Relaxed structures from a DFT study of Mn at the coincidence interface of Mo(110) with N-terminated WC-type TaN(0001)

They can include metastable forms and reference structures, such as a clean host or a free molecule. Learned potentials proposed many of the starting structures, and made any amorphous part.

A slab (MnMo89N56Ta42, net moment 1.2 μB), relaxed in r2SCAN with the first 43 atoms held:
188
Lattice="0 7.7175 0 -13.6428 0 0 0 0 34.03" pbc="T T F"
Ta -7.311 0.34 13.397
Ta -13.247 1.516 13.412
Ta -2.503 2.002 13.376
Ta -5.38 2.527 13.371
Ta -8.296 3.112 13.43
Ta -0.578 4.255 13.393
Ta -3.467 4.739 13.373
Ta -6.343 5.292 13.394
Ta -12.262 6.477 13.447
Ta -1.54 6.986 13.381
Ta -4.421 7.488 13.366
Ta -10.272 0.92 13.471
Ta -11.268 3.704 13.487
Ta -9.288 5.874 13.455
N -6.949 1.996 14.668
N -7.91 4.771 14.691
N -5.987 6.945 14.685
N -8.869 7.511 14.684
N -12.034 0.483 14.808
N -1.248 0.929 14.797
N -4.09 1.382 14.767
N -9.873 2.564 14.752
N -13.005 3.226 14.801
N -2.207 3.646 14.785
N -5.044 4.138 14.751
N -0.305 5.943 14.792
N -3.147 6.373 14.777
N -10.993 5.407 14.867
Mo -2.553 1.939 16.229
Mo -5.4 2.187 16.242
Mo -0.736 4.326 16.245
Mo -3.5 4.634 16.224
Mo -1.613 6.983 16.233
Mo -4.436 7.294 16.222
Mo -13.432 1.659 16.27
Mo -9.119 4.539 16.331
Mo -6.352 4.677 16.347
Mo -12.505 6.724 16.314
Mo -10.798 1.793 16.408
Mo -8.129 2.03 16.39
Mo -9.86 7.12 16.394
Mo -7.203 7.239 16.376
Mo -11.783 4.179 16.456
Mn -6.705 3.702 5.407
N -7.016 2.091 6.439
N -5.13 4.233 6.426
N -11.897 0.399 6.547
N -1.155 0.936 6.513
N -4.085 1.495 6.5
N -12.859 3.15 6.543
N -2.138 3.703 6.499
N -7.959 4.758 6.454
N -10.903 5.343 6.546
N -0.168 5.913 6.531
N -3.106 6.451 6.488
N -6.043 7.02 6.504
N -8.968 7.555 6.521
N -9.955 2.589 6.561
Ta -2.483 2.042 7.515
Ta -0.542 4.243 7.544
Ta -3.487 4.779 7.544
Ta -1.514 6.98 7.532
Ta -4.438 7.53 7.504
Ta -7.355 0.385 7.562
Ta -10.254 0.9 7.577
Ta -13.196 1.48 7.56
Ta -5.377 2.555 7.612
Ta -8.36 3.115 7.641
Ta -11.237 3.689 7.579
Ta -6.381 5.382 7.631
Ta -9.269 5.881 7.598
Ta -12.196 6.435 7.571
N -1.178 0.912 9.116
N -4.11 1.463 9.12
N -7.039 2.014 9.116
N -12.869 3.12 9.147
N -2.158 3.672 9.11
N -5.084 4.22 9.099
N -8.015 4.774 9.134
N -0.202 5.873 9.134
N -3.132 6.412 9.104
N -6.071 6.976 9.14
N -11.899 0.361 9.159
N -9.956 2.569 9.179
N -10.928 5.326 9.168
N -8.99 7.522 9.156
Ta -7.361 0.354 10.52
Ta -13.204 1.47 10.53
Ta -2.481 2.011 10.492
Ta -5.407 2.555 10.505
Ta -8.336 3.114 10.547
Ta -0.534 4.224 10.514
Ta -3.455 4.763 10.49
Ta -6.384 5.314 10.521
Ta -12.232 6.432 10.549
Ta -1.508 6.975 10.5
Ta -4.43 7.516 10.488
Ta -10.286 0.914 10.56
Ta -11.258 3.675 10.566
Ta -9.312 5.873 10.553
N -4.098 1.44 11.931
N -2.163 3.662 11.943
N -5.072 4.198 11.94
N -3.131 6.408 11.932
N -6.043 6.959 11.94
N -11.915 0.384 12.003
N -1.191 0.919 11.954
N -7.024 2.002 11.951
N -9.962 2.571 12.013
N -12.886 3.144 11.991
N -8.004 4.767 11.974
N -10.941 5.334 12.023
N -0.218 5.892 11.971
N -8.983 7.523 11.986
Mo -0.846 0.586 18.5
Mo -6.305 0.712 18.494
Mo -3.575 0.687 18.474
Mo -1.766 3.199 18.495
Mo -7.24 3.282 18.494
Mo -4.483 3.28 18.48
Mo -13.589 5.703 18.544
Mo -8.165 5.828 18.525
Mo -2.664 5.805 18.477
Mo -5.4 5.855 18.477
Mo -11.802 0.551 18.596
Mo -9.061 0.661 18.605
Mo -12.706 3.113 18.619
Mo -9.973 3.195 18.625
Mo -10.877 5.729 18.612
Mo -5.415 1.982 20.74
Mo -2.688 1.954 20.734
Mo -3.601 4.541 20.729
Mo -4.5 7.121 20.732
Mo -1.785 7.086 20.745
Mo -13.616 1.923 20.777
Mo -10.867 1.918 20.819
Mo -8.128 1.941 20.788
Mo -11.796 4.487 20.81
Mo -9.035 4.5 20.796
Mo -6.317 4.547 20.759
Mo -0.881 4.51 20.761
Mo -12.7 7.063 20.787
Mo -9.953 7.062 20.802
Mo -7.216 7.1 20.769
Mo -11.791 0.642 23.009
Mo -3.603 0.647 22.954
Mo -0.88 0.646 22.985
Mo -9.043 0.656 23.005
Mo -6.32 0.656 22.98
Mo -12.701 3.216 23.009
Mo -9.965 3.223 23.009
Mo -7.22 3.243 23.009
Mo -4.507 3.219 22.973
Mo -1.798 3.221 22.983
Mo -13.618 5.791 22.999
Mo -10.867 5.792 23.018
Mo -8.138 5.807 23.014
Mo -5.426 5.787 22.982
Mo -2.694 5.794 22.965
Mo -13.61 1.938 25.245
Mo -8.146 1.924 25.18
Mo -5.433 1.955 25.21
Mo -2.691 1.953 25.199
Mo -11.788 4.503 25.249
Mo -3.623 4.54 25.223
Mo -0.878 4.513 25.234
Mo -9.964 7.061 25.23
Mo -7.196 7.07 25.237
Mo -4.494 7.092 25.157
Mo -1.795 7.105 25.241
Mo -10.864 1.909 25.264
Mo -9.026 4.48 25.253
Mo -6.316 4.51 25.267
Mo -12.701 7.076 25.25
Mo -3.686 0.707 27.34
Mo -9.955 3.152 27.327
Mo -1.813 3.234 27.34
Mo -4.412 3.287 27.313
Mo -8.252 5.704 27.338
Mo -2.716 5.857 27.312
Mo -11.784 0.615 27.364
Mo -8.98 0.562 27.361
Mo -0.89 0.679 27.356
Mo -12.672 3.236 27.361
Mo -10.863 5.774 27.355
Mo -0.003 5.78 27.357
Mo -6.751 1.766 27.518
Mo -5.88 7.164 27.528

A slab (MnMo88N56Ta42, net moment 2.8 μB), relaxed in r2SCAN with the first 43 atoms held:
187
Lattice="0 7.7175 0 -13.6428 0 0 0 0 34.03" pbc="T T F"
Ta -7.311 0.34 13.397
Ta -13.247 1.516 13.412
Ta -2.503 2.002 13.376
Ta -5.38 2.527 13.371
Ta -8.296 3.112 13.43
Ta -0.578 4.255 13.393
Ta -3.467 4.739 13.373
Ta -6.343 5.292 13.394
Ta -12.262 6.477 13.447
Ta -1.54 6.986 13.381
Ta -4.421 7.488 13.366
Ta -10.272 0.92 13.471
Ta -11.268 3.704 13.487
Ta -9.288 5.874 13.455
N -6.949 1.996 14.668
N -7.91 4.771 14.691
N -5.987 6.945 14.685
N -8.869 7.511 14.684
N -12.034 0.483 14.808
N -1.248 0.929 14.797
N -4.09 1.382 14.767
N -9.873 2.564 14.752
N -13.005 3.226 14.801
N -2.207 3.646 14.785
N -5.044 4.138 14.751
N -0.305 5.943 14.792
N -3.147 6.373 14.777
N -10.993 5.407 14.867
Mo -2.553 1.939 16.229
Mo -5.4 2.187 16.242
Mo -0.736 4.326 16.245
Mo -3.5 4.634 16.224
Mo -1.613 6.983 16.233
Mo -4.436 7.294 16.222
Mo -13.432 1.659 16.27
Mo -9.119 4.539 16.331
Mo -6.352 4.677 16.347
Mo -12.505 6.724 16.314
Mo -10.798 1.793 16.408
Mo -8.129 2.03 16.39
Mo -9.86 7.12 16.394
Mo -7.203 7.239 16.376
Mo -11.783 4.179 16.456
N -1.131 0.949 6.517
N -4.055 1.506 6.498
N -6.983 2.056 6.526
N -12.826 3.148 6.547
N -2.105 3.708 6.507
N -5.031 4.263 6.503
N -7.957 4.809 6.543
N -0.157 5.907 6.531
N -3.08 6.466 6.5
N -6.007 7.019 6.512
N -11.853 0.388 6.557
N -9.905 2.596 6.564
N -10.879 5.349 6.565
N -8.932 7.561 6.554
Ta -2.457 2.037 7.529
Ta -5.388 2.59 7.528
Ta -3.433 4.795 7.524
Ta -6.365 5.344 7.542
Ta -1.482 6.996 7.541
Ta -4.41 7.551 7.521
Ta -7.344 0.38 7.556
Ta -10.271 0.921 7.597
Ta -13.181 1.476 7.572
Ta -8.321 3.133 7.576
Ta -11.241 3.676 7.6
Ta -0.509 4.236 7.557
Ta -9.297 5.885 7.591
Ta -12.211 6.433 7.588
N -1.173 0.915 9.124
N -4.11 1.458 9.104
N -7.05 2.01 9.132
N -2.151 3.668 9.113
N -5.091 4.213 9.109
N -8.026 4.768 9.15
N -0.197 5.879 9.139
N -3.129 6.421 9.106
N -6.071 6.968 9.118
N -11.9 0.367 9.166
N -9.968 2.568 9.173
N -12.867 3.125 9.156
N -10.934 5.325 9.175
N -8.999 7.526 9.162
Ta -7.361 0.352 10.521
Ta -13.203 1.473 10.536
Ta -2.483 2.011 10.494
Ta -5.409 2.554 10.493
Ta -8.336 3.112 10.542
Ta -0.534 4.226 10.519
Ta -3.458 4.762 10.489
Ta -6.385 5.311 10.509
Ta -1.508 6.977 10.504
Ta -4.433 7.515 10.487
Ta -10.284 0.916 10.566
Ta -11.256 3.676 10.572
Ta -9.31 5.872 10.559
Ta -12.229 6.434 10.555
N -4.101 1.441 11.929
N -2.164 3.663 11.943
N -5.073 4.197 11.937
N -3.132 6.407 11.933
N -6.044 6.954 11.939
N -11.914 0.385 12.007
N -1.191 0.92 11.956
N -7.022 2.002 11.95
N -9.959 2.572 12.016
N -12.885 3.145 11.994
N -8.001 4.765 11.974
N -10.94 5.336 12.027
N -0.217 5.893 11.973
N -8.982 7.523 11.99
Mo -0.845 0.587 18.501
Mo -6.306 0.714 18.494
Mo -3.574 0.687 18.475
Mo -1.765 3.199 18.497
Mo -7.239 3.283 18.491
Mo -4.482 3.282 18.478
Mo -13.589 5.703 18.545
Mo -8.166 5.828 18.527
Mo -2.666 5.807 18.475
Mo -5.4 5.856 18.476
Mo -11.802 0.552 18.597
Mo -9.061 0.663 18.606
Mo -12.704 3.115 18.62
Mo -9.974 3.197 18.626
Mo -10.879 5.73 18.61
Mo -5.415 1.985 20.74
Mo -2.689 1.956 20.732
Mo -3.601 4.543 20.728
Mo -4.5 7.123 20.73
Mo -1.782 7.088 20.749
Mo -13.616 1.926 20.778
Mo -10.87 1.919 20.822
Mo -8.13 1.943 20.79
Mo -11.796 4.49 20.817
Mo -9.032 4.505 20.791
Mo -6.318 4.548 20.758
Mo -0.884 4.511 20.755
Mo -12.699 7.066 20.793
Mo -9.953 7.066 20.802
Mo -7.214 7.103 20.767
Mo -11.793 0.649 23.004
Mo -9.045 0.656 23
Mo -6.321 0.655 22.977
Mo -3.604 0.655 22.954
Mo -0.881 0.657 22.985
Mo -12.704 3.226 23.007
Mo -9.962 3.221 23.015
Mo -7.217 3.241 23.009
Mo -4.508 3.221 22.97
Mo -1.793 3.23 22.986
Mo -13.616 5.803 23.007
Mo -10.863 5.793 23.02
Mo -8.144 5.806 23.013
Mo -5.422 5.786 22.975
Mo -2.693 5.801 22.96
Mo -4.495 7.094 25.149
Mo -10.863 1.934 25.244
Mo -8.145 1.921 25.186
Mo -5.443 1.943 25.229
Mo -2.695 1.971 25.192
Mo -9.019 4.477 25.248
Mo -3.621 4.546 25.217
Mo -0.877 4.531 25.232
Mo -12.706 7.079 25.227
Mo -9.99 7.084 25.25
Mo -7.208 7.055 25.205
Mo -1.799 7.123 25.24
Mo -13.59 1.938 25.264
Mo -11.781 4.512 25.252
Mo -6.314 4.499 25.257
Mo -8.892 0.583 27.337
Mo -9.999 3.135 27.329
Mo -4.373 3.308 27.323
Mo -1.798 3.268 27.347
Mo -10.792 5.712 27.349
Mo -8.214 5.733 27.314
Mo -13.608 5.835 27.338
Mo -2.717 5.872 27.301
Mo -3.66 0.739 27.352
Mo -0.957 0.704 27.353
Mo -12.717 3.294 27.356
Mn -11.763 0.63 27.5
Mo -6.726 1.841 27.547
Mo -5.872 7.241 27.505

A slab (MnMo88N56Ta42, net moment 3.5 μB), relaxed in r2SCAN with the first 43 atoms held:
187
Lattice="0 7.7175 0 -13.6428 0 0 0 0 34.03" pbc="T T F"
Ta -7.311 0.34 13.397
Ta -13.247 1.516 13.412
Ta -2.503 2.002 13.376
Ta -5.38 2.527 13.371
Ta -8.296 3.112 13.43
Ta -0.578 4.255 13.393
Ta -3.467 4.739 13.373
Ta -6.343 5.292 13.394
Ta -12.262 6.477 13.447
Ta -1.54 6.986 13.381
Ta -4.421 7.488 13.366
Ta -10.272 0.92 13.471
Ta -11.268 3.704 13.487
Ta -9.288 5.874 13.455
N -6.949 1.996 14.668
N -7.91 4.771 14.691
N -5.987 6.945 14.685
N -8.869 7.511 14.684
N -12.034 0.483 14.808
N -1.248 0.929 14.797
N -4.09 1.382 14.767
N -9.873 2.564 14.752
N -13.005 3.226 14.801
N -2.207 3.646 14.785
N -5.044 4.138 14.751
N -0.305 5.943 14.792
N -3.147 6.373 14.777
N -10.993 5.407 14.867
Mo -2.553 1.939 16.229
Mo -5.4 2.187 16.242
Mo -0.736 4.326 16.245
Mo -3.5 4.634 16.224
Mo -1.613 6.983 16.233
Mo -4.436 7.294 16.222
Mo -13.432 1.659 16.27
Mo -9.119 4.539 16.331
Mo -6.352 4.677 16.347
Mo -12.505 6.724 16.314
Mo -10.798 1.793 16.408
Mo -8.129 2.03 16.39
Mo -9.86 7.12 16.394
Mo -7.203 7.239 16.376
Mo -11.783 4.179 16.456
N -1.131 0.949 6.517
N -4.055 1.506 6.498
N -6.982 2.056 6.526
N -12.826 3.148 6.547
N -2.105 3.709 6.507
N -5.031 4.263 6.503
N -7.957 4.809 6.543
N -0.157 5.908 6.531
N -3.079 6.466 6.499
N -6.007 7.019 6.512
N -11.853 0.388 6.557
N -9.904 2.596 6.564
N -10.878 5.349 6.565
N -8.931 7.561 6.554
Ta -2.457 2.037 7.529
Ta -5.387 2.59 7.528
Ta -3.432 4.795 7.524
Ta -6.365 5.344 7.542
Ta -1.482 6.996 7.541
Ta -4.41 7.552 7.521
Ta -7.344 0.38 7.556
Ta -10.27 0.921 7.597
Ta -13.181 1.476 7.572
Ta -8.321 3.133 7.576
Ta -11.241 3.676 7.6
Ta -0.509 4.236 7.557
Ta -9.296 5.885 7.591
Ta -12.211 6.433 7.588
N -1.173 0.915 9.124
N -4.11 1.458 9.104
N -7.05 2.009 9.132
N -2.151 3.668 9.113
N -5.091 4.213 9.109
N -8.026 4.767 9.15
N -0.197 5.879 9.139
N -3.129 6.421 9.106
N -6.071 6.968 9.118
N -11.9 0.367 9.166
N -9.968 2.568 9.173
N -12.867 3.125 9.156
N -10.934 5.325 9.175
N -8.999 7.526 9.162
Ta -7.361 0.352 10.521
Ta -13.203 1.473 10.536
Ta -2.483 2.011 10.494
Ta -5.409 2.554 10.493
Ta -8.336 3.112 10.542
Ta -0.534 4.226 10.519
Ta -3.458 4.762 10.489
Ta -6.385 5.311 10.509
Ta -1.508 6.977 10.504
Ta -4.433 7.515 10.487
Ta -10.284 0.916 10.566
Ta -11.256 3.676 10.572
Ta -9.31 5.872 10.559
Ta -12.229 6.434 10.555
N -4.101 1.441 11.929
N -2.164 3.663 11.944
N -5.073 4.197 11.937
N -3.132 6.407 11.933
N -6.044 6.954 11.939
N -11.914 0.385 12.007
N -1.191 0.92 11.956
N -7.023 2.002 11.95
N -9.959 2.572 12.016
N -12.886 3.145 11.994
N -8.001 4.765 11.974
N -10.94 5.336 12.027
N -0.218 5.894 11.973
N -8.981 7.523 11.99
Mo -0.848 0.587 18.499
Mo -6.306 0.713 18.496
Mo -3.574 0.688 18.474
Mo -1.764 3.2 18.495
Mo -7.241 3.282 18.495
Mo -4.484 3.281 18.481
Mo -13.588 5.704 18.545
Mo -8.166 5.829 18.527
Mo -2.665 5.806 18.476
Mo -5.4 5.856 18.476
Mo -11.802 0.55 18.596
Mo -9.061 0.661 18.605
Mo -12.705 3.112 18.62
Mo -9.973 3.195 18.626
Mo -10.875 5.728 18.611
Mo -5.415 1.986 20.738
Mo -2.688 1.955 20.733
Mo -3.601 4.543 20.727
Mo -4.502 7.124 20.731
Mo -1.784 7.087 20.743
Mo -13.611 1.922 20.778
Mo -10.865 1.919 20.824
Mo -8.127 1.944 20.79
Mo -11.795 4.488 20.81
Mo -9.036 4.501 20.801
Mo -6.32 4.549 20.761
Mo -0.882 4.511 20.759
Mo -12.7 7.061 20.782
Mo -9.954 7.065 20.806
Mo -7.213 7.105 20.767
Mo -3.601 0.649 22.947
Mo -11.79 0.647 23.016
Mo -0.876 0.648 22.981
Mo -9.038 0.656 23.014
Mo -6.326 0.659 22.986
Mo -12.701 3.22 23.008
Mo -9.964 3.224 23.006
Mo -7.218 3.237 23.01
Mo -4.509 3.221 22.969
Mo -1.795 3.225 22.977
Mo -13.609 5.793 23.005
Mo -10.872 5.796 23.017
Mo -8.139 5.805 23.015
Mo -5.428 5.787 22.982
Mo -2.696 5.796 22.958
Mo -4.486 7.092 25.15
Mo -13.612 1.943 25.241
Mo -10.87 1.899 25.239
Mo -8.171 1.932 25.22
Mo -5.422 1.958 25.199
Mo -2.685 1.951 25.193
Mo -9.028 4.496 25.213
Mo -3.62 4.537 25.221
Mo -0.882 4.521 25.221
Mo -9.966 7.058 25.233
Mo -7.186 7.077 25.238
Mo -1.791 7.105 25.229
Mo -11.769 4.484 25.271
Mo -6.312 4.498 25.264
Mo -12.701 7.083 25.254
Mo -3.667 0.683 27.322
Mo -12.741 3.25 27.346
Mo -1.816 3.238 27.339
Mo -4.428 3.272 27.297
Mo -8.272 5.686 27.327
Mo -10.883 5.789 27.347
Mo -2.705 5.833 27.318
Mo -8.928 0.429 27.38
Mo -11.771 0.67 27.353
Mo -0.891 0.662 27.356
Mo -0.007 5.807 27.354
Mo -6.728 1.689 27.501
Mn -9.858 3.1 27.509
Mo -5.858 7.079 27.509
